Calculated properties

crystal  symmetry  system  method  theoretical minimum direct energy gap [eV]
(11-20) Ti2Ru3Sb2 surface  R3m, #160  4.4 Å film  HSEsol  0.671